First-principles data

* tetragonal perovskite cesium strontium chloride: DFT-r2SCAN K0 23 GPa
* Al3N2As [Cmc21]: DFT-r2SCAN K0 150 GPa
* Sn4SbAs2 [I-42m]: DFT-r2SCAN enthalpy of formation 0.01 eV per atom
* Nb2Ta3C5 (001) surface [Immm], 15.7 Å film: BEEF-vdW D(E) averaged from about 0.2 eV below to about 0.2 eV above EF 0.387 states/eV per atom
* In3P2Sb (110) surface [Cmc2_1], 12.7 Å film: DFT-r2SCAN ionisation energy 5.23 eV
* Y2CBr2 [R-3m]: r2SCAN+D3(BJ) calculated direct band gap 1.208 eV
* Pt2STe3 [C2/m]: r2SCAN+D3(BJ) enthalpy of formation -0.38 eV per atom
* Al5CuCo4 [P4/mmm]: DFT-r2SCAN D(E) averaged from about 0.4 eV below to about 0.4 eV above EF 0.384 states/eV per atom
* InBi3Se6 [P2_1/m]: PET-OMat-S (machine-learned potential) volume 33.6 Å3/atom
* TiWTa4C6 [P3m1]: DFT-r2SCAN D(E) averaged from about 0.4 eV below to about 0.4 eV above EF 0.300 states/eV per atom
* Zn3Sr2 [Cmce]: DFT-r2SCAN enthalpy of formation -0.20 eV per atom
* BiSn4Ga2As [I-4]: DFT-HSE06 volume 31.5 Å3/atom
* TaZrSe4 [P-3m1]: rVV10 D(E) averaged from about 0.4 eV below to about 0.4 eV above EF 0.396 states/eV per atom
* copper aluminum ditelluride, neutral Te vacancy (V(Te)) (site 1 of 2) in a sheet, 36-atom cell: HSEsol calculated largest energy gap near the Fermi level 1.786 eV, calculated occupied-unoccupied gap 1.786 eV
* Ca2Ir3ZnGa4 [P-4m2], Hg substituting for Ga (site 2 of 3), 1 in 16: DFT-r2SCAN lattice parameter a 4.099 Å, c lattice constant 10.90 Å, average distance from the impurity site to the 4 nearest atoms 2.699 Å, relative change in volume per atom 0.851 %
* FeYGe [I4/mmm]: DFT-HSE06 calculated energy band gap 0.00 eV
* Cd3MgTe4 [I-42m], substitutional Ga impurity at the Cd site (Ga(Cd)) (site 1 of 2), 1 in 12: DFT-r2SCAN calculated occupied-unoccupied gap 0.000 eV
* Ga3Ti10As3 [P-62m], substitutional Nb impurity at the Ti site (Nb(Ti)) (next to 2 As, 3 Ga and 10 Ti), 1 in 20: DFT-HSE06 substitutional energy 0.31 eV
* Ga2TlCs3O6 [C2/m]: DFT (LDA) calculated energy band gap 1.65 eV
* Au4FBr3 [Cmm2]: r2SCAN+D3(BJ) lattice parameter a 5.839 Å, b-axis lattice constant 6.021 Å, c lattice constant 11.15 Å
* BaPt2As2 [I4/mmm], (100) surface, 6.7 Å film: DFT-HSE06 (remark: doubtful) D(E) averaged from about 0.2 eV below to about 0.2 eV above EF 0.361 states/eV per atom
* Al6P3As2Sb [Cm], neutral Al vacancy (V(Al)) (site 1 of 6), 36-atom cell: MS-PBEl (remark: doubtful) calculated largest energy gap near the Fermi level 0.366 eV
* Ni4Co [C2/m]: MACE-MPA-0 (machine-learned potential) (remark: without LO-TO splitting) highest optical phonon frequency at Γ 262 cm⁻¹
* Hf4NbN4 [I4/m], (001) surface, 6.8 Å film: MACE-MPA-0 (machine-learned potential) specific surface energy 1.56 J m⁻²